Computed values

With r2SCAN, we obtain for Sr₄InBi in Pmmn a spectral position of the reflectivity minimum of 520 nm and a reflectance R(λ_dip) of 39 %.